DFT results

Task: estimate the GFN1-xTB (tight binding) result for Ga6P3As2Sb (No. 115).
Answer: bulk modulus 63 GPa

Q: What does PBEsol give for In4Al2PAs5 (P3m1)?
A: The bulk modulus is 62 GPa.

Task: estimate the PET-OMat-S (machine-learned potential) result for Ta3NbV2C6 (P4mm).
Answer: bulk modulus 300 GPa

Task: estimate the MACE-MPA-0 (machine-learned potential) result for ordered Cd0.25Zn0.75Te0.25Se0.75 (No. 6).
Answer: bulk modulus 48 GPa

Task: estimate the EAM (force field) result for ordered W0.5Mo0.5Al5 (No. 149).
Answer: bulk modulus 69 GPa

Q: What does PET-OMat-S (machine-learned potential) give for HgZn2S2Se (No. 44)?
A: The bulk modulus is 58 GPa.

Task: estimate the PET-OMAD-S (machine-learned potential) result for Ti2MoPt (Fm-3m).
Answer: bulk modulus 188 GPa

Q: What does r2SCAN give for SeO2 (P212121)?
A: The bulk modulus is 20 GPa.

Q: What does PET-OMat-S (machine-learned potential) give for Sc3MgIn2 (No. 123)?
A: The bulk modulus is 60 GPa.

Task: estimate the PBEsol result for ordered Ga0.25Al0.75As (No. 8).
Answer: bulk modulus 71 GPa

Task: estimate the PET-OMat-S+D3(BJ) (machine-learned potential) result for ordered LiAlS1.5Se0.5 (No. 5).
Answer: bulk modulus 49 GPa

Q: What does PBEsol give for Mg4Nb2O9 (P63/m)?
A: The bulk modulus is 127 GPa.